Calculated properties

[r2SCAN] YRu2Sb [Fm-3m]: formation energy = -0.46 eV/atom
[r2SCAN] Sc6O5N [P4/mmm]: formation energy = -3.00 eV/atom
[r2SCAN] TaCu₃Te₄ [Fmm2]: formation energy = -0.25 eV/atom
[r2SCAN] Hf₁₅SiO₃₂ [I4̄], no spin: formation energy = -3.70 eV/atom
[r2SCAN] LiPt2 [R-3m]: formation energy = -0.40 eV/atom
[r2SCAN] In₆Er₇Tl₃O₂₄ [R3̄]: formation energy = -2.55 eV/atom
[r2SCAN+U] V₄Ta₂O₉ [P1̄]: formation energy = -2.66 eV/atom
[r2SCAN+rVV10] RuAsP₃ [Pc]: formation energy = -0.43 eV/atom
[r2SCAN] Ni₁₃Co₂ [P1̄]: formation energy = 0.00 eV/atom
[r2SCAN+U] Cu3VO4 [C2]: formation energy = -1.34 eV/atom
[r2SCAN] AgMg₂B₃ [P3̄m1]: formation energy = -0.15 eV/atom
[r2SCAN] SiTe [R3m]: formation energy = 0.26 eV/atom
[r2SCAN+U] CrLiO₂ [Fd3̄m]: formation energy = -2.41 eV/atom
[r2SCAN] HgScTe [P4/nmm]: formation energy = -0.80 eV/atom
[r2SCAN+rVV10] VAlO₄ [P1̄]: formation energy = -2.89 eV/atom
[r2SCAN+U] MoWO₆ [P1]: formation energy = -2.04 eV/atom